Calculated properties

With DFT (PBE), we obtain for cubic Hf2Mn (Fd-3m) a D(E) averaged from about 0.4 eV below to about 0.4 eV above E_F of 0.883 states/eV per atom. With DFT-LDA, we obtain for a neutral Si vacancy in Ge3Si3N8 (P31c) (28-atom cell) (remark: doubtful: the moment doesn't fit the electron count, so bands are partly filled on this k-mesh) a total spin magnetic moment of the cell of 1.639 μ_B and a maximum atom-resolved spin moment of 0.581 μ_B. With DFT (PBEsol), we obtain for Ta substituting for Ti in half-Heusler TiPtSn (F-43m) (1 in 8) a unit-cell parameter a of 6.164 Å, a doped-site bond distance d_avg, averaged over the 4 nearest neighbours of 2.648 Å and a lattice volume change on a per-atom basis of 0.486 %. Calculations on the (010) surface of B4N3P (Cm) (5.4 Å film) with DFT-LDA (remark: doubtful: it includes the strain energy of another functional's geometry) yield a surface energy per unit area of -0.20 J m-2. Calculations on ZnSiP2 (P3m1) with DFT (PBEsol) yield a D(E) averaged from about 0.2 eV below to about 0.2 eV above E_F of 0.232 states/eV per atom and an average v_F of 3.831 10⁵ m/s. Calculations on a neutral vacant N site in rhombohedral Nb2CN (R-3m) (28-atom cell, μ_i = μ_i(pure element)) with PET-OMAD-S (machine-learned potential) yield a defect formation enthalpy ΔH_f of 1.59 eV. Calculations on an As-on-O substitution (next to 6 Mg) in tetragonal Mg6CdZnO8 (P4/mmm) (1-in-16 replacement) with DFT (PBEsol) yield a total spin magnetic moment of the cell of 0.988 μ_B and a maximum atom-resolved spin moment of 0.259 μ_B. With AM05, we obtain for a nanosheet of 2H-TaS2 (number of layers: 1) a D(E) averaged from about 0.2 eV below to about 0.2 eV above E_F of 0.737 states/eV per atom.